DFT results

Task: estimate the MS0 result for Rb2CoF4 [I4/mmm].
Answer: net moment 0.14 μB/atom

Task: estimate the PBEsol result for the (001) surface of NiCu [I41/amd] (5.2 Å film).
Answer: net moment 0.26 μB/atom

Task: estimate the PBEsol result for the (110) surface of FeCo4Al3 [P4/mmm] (8.0 Å film).
Answer: net moment 0.60 μB/atom

Task: estimate the WC result for Y2FeGa6 [Fm-3m].
Answer: net moment 0.19 μB/atom

Q: What does HSE06 give for MgCoNi2N [P4/mmm]?
A: The net moment is 0.40 μB/atom.

Q: What does HSE06 give for UCu2As2 [P-3m1]?
A: The net moment is 0.40 μB/atom.

Q: What does HISS give for ZrFe4Si2 [P4_2/mnm]?
A: The net moment is 1.59 μB/atom.

Q: What does PBEsol give for Mn2Rh4AlSi [P4/mmm]?
A: The net moment is 1.12 μB/atom.

Task: estimate the HSE06 result for the (100) face of FeCo3Pd3 [Imm2] (6.6 Å thick film).
Answer: net moment 1.51 μB/atom

Q: What does r2SCAN+rVV10 give for the (110) surface of Fe2PtPdNi2 [P4/mmm] (11.1 Å film)?
A: The net moment is 1.41 μB/atom.

Q: What does r2SCAN give for CoCu3Al [I4mm]?
A: The net moment is 0.38 μB/atom.

Task: estimate the PBEsol result for the (001) face of PuPt [Cmcm] (4.2 Å thick film).
Answer: net moment 2.78 μB/atom

Q: What does BEEF-vdW give for a (10-10)-oriented film of Zr2NiZn3 (~9 Å thick, indexed on the ordered crystal's axes)?
A: The net moment is 0.22 μB/atom.

Task: estimate the TASK result for Mn6Fe6Pt2CoNi [I4mm].
Answer: net moment 2.79 μB/atom

Q: What does r2SCAN give for the (100) face of WCoPt2 [I4/mmm] (3.8 Å thick film)?
A: The net moment is 0.49 μB/atom.

Task: estimate the PBEsol+SOC result for the (100) surface of Mg3MnO4 [I4/mmm] (4.3 Å film) (remark: not the ground state).
Answer: net moment 0.62 μB/atom

Task: estimate the r2SCAN+rVV10 result for the (001) face of Pt5Ni4 [C2/m] (7.6 Å thick film).
Answer: net moment 0.60 μB/atom

Q: What does rVV10 give for MnS2 [P-3m1]?
A: The net moment is 0.97 μB/atom.

Task: estimate the PBEsol result for Mg2Sc3Ni2 [Cmmm].
Answer: net moment 0.03 μB/atom

Q: What does PBEsol give for the (100) face of YFe2BSi [I4mm] (7.4 Å thick film)?
A: The net moment is 0.47 μB/atom.

Q: What does PBEsol give for the (001) face of Fe4PdNi7 [P-1] (6.1 Å thick film)?
A: The net moment is 1.40 μB/atom.

Task: estimate the PBEsol result for a (001)-oriented film of Co2Ag2Cu (thickness t ≈ 11 Å (ordered-cell indices), In substitution at the outermost Ag sites).
Answer: net moment 0.63 μB/atom

Task: estimate the r2SCAN result for the (111) face of Ni8N [Fm-3m] (8.2 Å thick film).
Answer: net moment 0.52 μB/atom

Task: estimate the r2SCAN+SOC result for the (0001) surface of Ti2Pd2Sn [R-3m] (4.7 Å film).
Answer: net moment 0.38 μB/atom

Q: What does PBEsol give for MnCo4Ga5 [P4/mmm]?
A: The net moment is 0.24 μB/atom.

Task: estimate the PBEsol result for the (100) face of LaVNiP2 [I-4m2] (5.7 Å thick film).
Answer: net moment 0.34 μB/atom

Q: What does r2SCAN give for the (001) surface of MnCo8 [I4/mmm] (5.2 Å film)?
A: The net moment is 2.10 μB/atom.

Task: estimate the vdW-DF2 result for In2MnNiO6 [P21/c].
Answer: net moment 0.50 μB/atom

Q: What does LDA give for the (11-20) surface of RbMnVCl6 [P312] (6.3 Å film)?
A: The net moment is 0.78 μB/atom.

Q: What does PBEsol give for the (100) face of Ni5In [Cmmm] (7.3 Å thick film)?
A: The net moment is 0.30 μB/atom.

Task: estimate the HSE06 result for CaMnCl4 [P2/m].
Answer: net moment 0.83 μB/atom

Task: estimate the PBEsol result for V3Mn2Fe [P4/mmm].
Answer: net moment 0.06 μB/atom